Calculated properties

Compound; Symmetry; Method; Mean atomic volume [Å³/atom]
ZnCo5; P-62m; DFT-r2SCAN; 11
Cu4AuZn4; I4/mmm; DFT-r2SCAN; 13
KAg2InCl6; R3; r2SCAN+rVV10; 26
Ba2YCu2CoO7; Pmmm; r2SCAN+U; 13
Sc2AgAu4Al; R-3m; DFT-r2SCAN; 18
Ag2ZrTe3; C2/m; r2SCAN+rVV10; 28
Hf8MnNi2; C2/m; DFT-r2SCAN; 19
NpSrTlBr6; P-31c; r2SCAN+U; 40